Simulation summary

compound & space group & case & theory & result \\
\hline
ZrSi3C2Ge2 & Pm & - & PET-OMat-S (machine-learned potential) & bulk modulus K 115 GPa \\
CdAs$_2$O$_6$ & #162 & -1.5% biaxial strain in the (0001) plane & LAK & computed E$_{gap}$ 3.32 eV \\
Ti2CrN3 & C2/c & - & PBE & computed E$_{gap}$ 0.00 eV \\
Ag$_2$InAlO$_4$ & #1 & - & SevenNet-l3i5 (machine-learned potential) & atomic volume 13.3 Å³ per atom \\
ZrTiI$_8$ & #5 & -1.5% biaxial strain in the (100) plane & HSE06 & computed smallest valence-to-conduction band gap at the same k-point 2.015 eV \\
Ga5B2N7 & R3m & - & GFN1-xTB (tight binding) & elastic stiffness c11 105.8 GPa; elastic stiffness c12 202.2 GPa; elastic stiffness c13 92.38 GPa; elastic stiffness c33 312.4 GPa; elastic stiffness c44 66.24 GPa \\
Y2Sc2InN5 & R3m & - & PBE & cell length a 3.349 Å; c-axis lattice parameter 40.47 Å; crystallographic density D$_x$ 5.737 g/cc; nearest-neighbor distance averaged over all atoms 2.338 Å \\
InGaAs2 & Cm & +2.4% uniaxial strain along [100] & PBE & atomic volume 27.0 Å³ per atom \\